Formula & Symmetry & System & Theory & Remark & Result \\
\hline
an isolated pair of neutral Ag and Ir atoms & - & lowest electronic state found, head-on collision, by centre-of-mass energy & scalar-relativistic MP2 & not checked against measurements; lacks spin-orbit coupling, which matters here & distance of closest approach (at 1 eV) 1.995 Å; distance of closest approach (at 3 eV) 1.900 Å; distance of closest approach (at 10 eV) 1.711 Å; distance of closest approach (at 30 eV) 1.482 Å; distance of closest approach (at 100 eV) 1.218 Å \\
wurtzite GaN alloyed with Sc at 45.8% of the cation sites & - & stress-free, one quasi-random Ga26Sc22N48 cell & GGA-PBEsol & not checked against measurements & static permittivity perpendicular to c (at fixed strain) 11.59; static permittivity along c (at fixed strain) 15.16 \\
Hf(NMe2)4 adsorbed on bare monoclinic WO3(001) & - & coverage 0.92 per nm², intact & rev-vdW-DF2//r2SCAN+rVV10 & not checked against measurements; the gap nearly closes, so it's sensitive to the cell and method & adsorption energy (negative if bound) -2.00 eV \\
amorphous oxide with a metal composition of In:Ga:Zn = 1:3:2 & - & O vacancy (charge +2) & r²SCAN & not checked against measurements; a learned potential made the glass; without the cell's charged background, about 0.2 eV higher per unit of positive charge; with the core hole its sign may differ; some sites include a lasting rearrangement of the glass & initial-state O 1s binding-energy shift (averaged over the O within 4 Å of the defect, relative to the same atoms without it, mean over 19 sites) 0.17 eV; initial-state O 1s binding-energy shift (averaged over the O within 4 Å of the defect, relative to the same atoms without it, lowest of 19 sites) -0.01 eV; initial-state O 1s binding-energy shift (averaged over the O within 4 Å of the defect, relative to the same atoms without it, highest of 19 sites) 0.52 eV \\
beta-trisilicon tetranitride & - & P dopant on a N site (P_N), 6h N site, charge +1, 1 unpaired electron & GGA-PBEsol & its small supercell probably lowers the symmetry & distance from P to Si (the 2 nearest Si) 2.10 Å; distance from P to Si (the 3rd nearest Si) 2.18 Å \\
zinc blende SiGe & F-43m, No. 216 & Cu dopant on a Si site (Cu_Si), an ordered alloy, charge 0, spin 1/2, about Cs symmetry, nucleus: Ge with 1 Cu at 2.33 Å and 3 Si at 2.38 to 2.41 Å, 3.85 Å from the atom with the most spin & DD-PBE0 on HSE06 geometries & not the lowest state that a search found; not HSE06's ground state; probably depends on the cell's size; a mean over unlike nuclei or directions; sensitive to the k-mesh & net spin on the atom (in its Voronoi cell) 0.066 electrons \\
[TiO(C₂H₃O₂)₂(H₂O)₂] in aqueous solution & - & distorted pentagonal bipyramidal, singlet, ligand bound by 4 carboxyl O; ligand, in any protonation state: acetate & ωB97M-V/SMD//B3LYP-D4 with no outer waters & - & intrinsic atomic orbital charge on Ti 1.39 e; mean intrinsic atomic orbital charge per acetate ligand -0.51 e; intrinsic atomic orbital charge on the oxo ligand -0.65 e; mean intrinsic atomic orbital charge per water ligand 0.14 e; intrinsic atomic orbital charge on the most positive H 0.438 e \\
melt-quenched amorphous InGaZnO₄ (quench rate 270 K/ps) & - & O atom (bonded to 1 In and 2 Ga; 3.40 Å from the defect) at an O vacancy holding one H (charge -1; as H on metal; the missing O was bonded to 1 In, 1 Ga and 2 Zn; nearest metals Ga at 1.9 Å, Zn at 2.1 Å, In at 2.3 Å, Ga at 2.4 Å and Zn at 2.5 Å) & r²SCAN & such values missed their lab check; a learned potential made the glass; metals trap two of the electrons, and in HSE06 such forms are almost never as stable as charge +1 & quadrupole coupling C_Q of ¹⁷O 4.62 MHz; field-gradient asymmetry η 0.68 \\
CH₃CHCH₂(ads) → CH₃CHCH(ads) + H(ads) on Si-terminated RhSi(011) (MnP type, axes b < a < c) & - & - & harmonic transition-state theory on rev-vdW-DF2 & this method missed its lab check on barriers & log10 of the forward rate constant in s⁻¹ (200 °C) 5.3; log10 of the forward rate constant in s⁻¹ (300 °C) 6.6; log10 of the forward rate constant in s⁻¹ (400 °C) 7.6; log10 of the backward rate constant in s⁻¹ (300 °C, per site at unit coverages) 6.4; log10 of the reaction probability per collision from the gas (300 °C) -3.3 \\
amorphous In-Ga-Zn oxide (In:Ga:Zn = 3:1:1) & - & In atom (bonded to 4 O; to 5 O without the defect; 2.62 Å from the defect) at an O vacancy holding two H (charge +2; as one H on metal and a hydroxyl; the missing O was bonded to 3 In and 1 Ga; nearest metals Ga at 1.7 Å, In at 2.3 Å, In at 2.6 Å, In at 2.9 Å and In at 3.3 Å) & LAK on r2SCAN geometries & such values missed their lab check, which had only other elements; a learned potential made the glass & quadrupole coupling C_Q of ¹¹⁵In 232 MHz \\
pseudomorphic Ag on Pd(100) & - & - & RPBE & the same calculation in r2SCAN+rVV10 missed its lab check on wetting; the slab's magnetism may be an artefact & energy per atom to add monolayer 3 from the unstrained bulk metal 0.03 eV \\
pristine Ru(0001) & - & tetrakis(dimethylamido)hafnium adsorbed on a full inhibitor layer of CF3COOH (bound by CF3COOH → C2O2F3* + ½ H2; 6.3 per nm²), less one molecule per cell,, 1.57 nm² cell, gas at 10 Pa & transition-state theory on optB88-vdW//r2SCAN+rVV10 & not checked against measurements; the adsorbed precursor is ionized, so this holds only at about one per cell; with estimated vibrations & log10 of the equilibrium fractional coverage by the intact molecule, ignoring reactions (250 °C) -5.4 \\
nickel monoaluminide & Pm-3m, No. 221 & Rh diffusing by the vacancy mechanism, on Ni's site, paired with a vacancy of Ni & RPBE on r2SCAN geometries & the same calculation in r2SCAN missed its lab check & activation energy of diffusion at a fixed vacancy concentration 2.78 eV \\
bare Cu(100) & - & ordered monolayer of the thiol C18H38S (R-SH → RS* + ½ H2, R = octadecyl) & rev-vdW-DF2 & this kind of calculation missed its lab check; without the metal adatoms that real thiolates bind & packing density with the lowest energy per molecule (out of 3.94, 4.51 and 5.26) 3.94 molecules/nm² \\
isolated neutral H–Ir atom pair & - & lowest electronic state found, classical scattering by the repulsive part of the potential, by centre-of-mass energy & scalar-relativistic r2SCAN & not checked against measurements & momentum-transfer cross section (at 100 eV) 1.17 Å²; momentum-transfer cross section (at 300 eV) 0.591 Å²; momentum-transfer cross section (at 1000 eV) 0.231 Å²; momentum-transfer cross section (at 3000 eV) 0.0854 Å² \\
amorphous gallium zinc oxide with an atomic Ga:Zn ratio of 1:1 & - & Zn atom (neighbours O at 1.87, 1.96, 2.01 and 2.07 Å; nearest metal Ga at 2.76 Å; 3.25 Å from the defect) at interstitial H (charge 0; as H on metal; nearest metals Zn at 1.8 Å, Zn at 1.9 Å, Zn at 3.0 Å, Ga at 3.2 Å and Zn at 3.3 Å) & LAK on r2SCAN geometries & a learned potential made the glass; the structure isn't a minimum in HSE06; this form is never the stable one in HSE06 & net s spin on the atom (in its PAW sphere) -0.001 electrons; net p spin on the atom (in its PAW sphere) -0.001 electrons; net d spin on the atom (in its PAW sphere) 0.006 electrons \\
SiHMe3 adsorbed on a free sheet of graphene & - & coverage 0.77 per nm², intact & r2SCAN+rVV10 & not checked against measurements & adsorption energy (negative if bound) -0.32 eV \\
the gas-phase reaction AlHEt2 → AlEt2 + H & - & - & a collision-limit estimate on CCSD(T)//PBE0-D3(BJ) & not checked against measurements & log10 of an upper bound on the high-pressure rate constant in s⁻¹ (200 °C) -23.0; log10 of an upper bound on the high-pressure rate constant in s⁻¹ (300 °C) -16.1; log10 of an upper bound on the high-pressure rate constant in s⁻¹ (400 °C) -11.3 \\
a free-standing (111) film of 3 cation layers cut from polar orthorhombic (Pca21) ZrO2 & - & polar axis c, with 4 H2O taken up on each face per 46 Å² cell & r2SCAN+rVV10 & not checked against measurements; includes the effect of the field from its faces' net charge & excess stress per face along the cell's 7.17 Å edge (positive if tensile) -0.23 N/m; excess stress per face perpendicular to the cell's 7.17 Å edge (positive if tensile) 0.06 N/m; magnitude of the shear excess stress per face along the cell's 7.17 Å edge 0.39 N/m \\
clean NiSi(010) (Pnma setting, b the shortest axis) & - & F atom (bonded to N; one of 3 alike) of intact adsorbed NF3, coverage 0.89 per nm² & r2SCAN ΔSCF on r2SCAN+rVV10 geometries & not checked against measurements; the thin slab distorts; the surface is metastable, as it has a lower form; at best metastable, as a reacted form is lower & core-level F 1s binding-energy shift (relative to F bonded to N in gaseous NF3, after adding the adsorbate-free surface's work function) -3.59 eV; initial-state part of the F 1s shift (relative to F bonded to N in gaseous NF3, after adding the adsorbate-free surface's work function) 0.56 eV; final-state (screening) part of the F 1s shift (relative to F bonded to N in gaseous NF3, after adding the adsorbate-free surface's work function) -4.15 eV \\
amorphous Al₂O₃ with 7.2 OH/nm² & - & reaction O-H* + SiCl4 → O-SiCl3* + HCl, 1.11 nm² cell & r2SCAN+rVV10 & not checked against measurements; one patch of a glass that a learned potential made; other bonds change too; the slab has a lower form & reaction energy (from the separated reactants to the adsorbed products) -1.59 eV; reaction energy (from the separated reactants to the separated products) -1.12 eV; desorption energy of the gaseous product 0.47 eV \\
α-AlF₃(11-20) & - & reaction Al(CH3)* + F* + Al(CH3)3(g) → Al(CH3)2* + AlF(CH3)2(g) at a top Al atom (originally bonded to 5 F), 1.39 nm² cell & HSE06-D3(BJ)//r2SCAN+rVV10 & not checked against measurements; a state may be metastable & reaction energy of the ligand's uptake 1.27 eV \\
amorphous In-Ga-Zn oxide (In:Ga:Zn = 3:1:2) & - & O atom (bonded to 2 In and 1 Zn; 3.06 Å from the defect) at interstitial H (charge -1; as a hydroxyl; nearest metals Ga at 2.5 Å, In at 2.8 Å, Zn at 2.8 Å, Zn at 3.2 Å and Ga at 3.3 Å) & HSE06 on r2SCAN geometries & such values missed their lab check; a learned potential made the glass; it may ionize in a larger cell; metals trap two of the electrons, and in HSE06 such forms are almost never as stable as charge +1 & quadrupole coupling C_Q of ¹⁷O -5.31 MHz \\
free-standing monolayer 1H-MoS₂ with one Re_Mo substitutional defect and one adsorbed Pt atom & - & where it lands & r2SCAN+rVV10 & the spin state depends on the k-mesh & Hirshfeld moment of Pt 0.01 μB; net spin moment 1 μB \\